Simulation summary

SrTiO3/BaZrO3 superlattice (perovskite structure, (110) orientation), alternating 2 and 2 cation planes, zero stress by LDA (remark: not checked against measurements) => E − 0.5 E(perovskite SrTiO3) − 0.5 E(perovskite BaZrO3) 143.4 meV per formula unit